AgInSn2 in P4/mmm, #123
functional: r2SCAN
remark: without LO-TO splitting
highest Γ-point phonon frequency: 102 cm^-1